The point defect Cd_Ga (9-fold site) in Ga₃Co₂Ca (Cmcm, No. 63) (sublattice concentration 1/12) was studied in HISS, where its mean density of states in a window of roughly ±0.4 eV centred on EF equals 0.377 states/eV per atom.
Within MACE-MPA-0 (machine-learned potential), the (10-10) surface of Al₂ZnY₃ (P-3m1, No. 164) (t_film = 4.4 Å) is found to have a surface energy σ of 1.1 J/m².
GaInNa₂S₄ (I-4, No. 82) was studied in SevenNet-0 (machine-learned potential) (remark: doubtful: it relaxed to a cell whose proportions differ from the given one's by over 8%), where its c44 equals 16.64 GPa, its frequency of the highest optical mode at Γ in the computed cell equals 311.6 cm-1, its νH equals 0.358, its polycrystalline longitudinal elastic wave velocity vl equals 3.938 km s⁻¹, its vt (polycrystal) equals 1.854 km s⁻¹ and its elastic-constant Debye temperature TD equals 211.2 K.
SnSc₂N (P6₃/mmc, No. 194) was studied in PBEsol, where its enthalpy of formation equals -1.4 eV atom⁻¹.
Within GAM, the (010) surface of SrYAuSe3 (P21/m) (8.2 Å film) is found to have an ionization potential (IP) of 5.5 eV.
The (110) surface of YScPd2 (Fm-3m) (4.8 Å film) was studied in PBEsol, where its surface energy σ equals 1.1 J/m².
Within r2SCAN, Ca substituting for Sn in SnS2 (I41/amd) (1 in 8) (remark: doubtful: it includes the strain energy of another functional's geometry) is found to have a substitution energy E_sub of -0.5 eV.
Within r2SCAN, LuZrCoNiAl (Pmm2) is found to have a mean density of states in a window of roughly ±0.4 eV centred on EF of 0.821 states/eV per atom.